crystal & case & theory & remark & 0 K thermochemical threshold energy [eV] \\
\hline
gas-phase ion-pair formation e⁻ + Cu(nacnac)(C2H4) → Cu(C2H4)⁻ (as loosely held pieces) + nacnac⁺ (rearranged) + e⁻ & nacnac: N,N'-dimethyl-2,4-pentanediiminato & ωB97M-V//ωB97X-D3(BJ) & not checked against measurements & 7.99 \\
gas-phase dissociative electron attachment e⁻ + Y(OH)(OiPr)2 → Y(OH)(OiPr) + OiPr⁻ & - & r2SCAN-D4//ωB97X-D3(BJ) & not checked against measurements & 2.92 \\
the gas-phase ion-pair formation e⁻ + TaCl3Br2 → TaCl2Br2⁺ + Cl⁻ + e⁻ & - & CCSD(T)//ωB97X-D3(BJ) & not checked against measurements & 7.03 \\
gas-phase dissociative electron attachment e⁻ + SbCl3(NHMe2) → SbCl2(NHMe2) + Cl⁻ & - & r2SCAN-D4//ωB97X-D3(BJ) & not checked against measurements & -0.06 \\